| compound | symmetry | functional | mass per unit volume [g/cm3] | cohesive energy per atom [eV per atom] | DOS at the Fermi level [per eV per atom] |
|---|---|---|---|---|---|
| LiBO | #62 | PBE | 2.61 | 4.95 | 0.01 |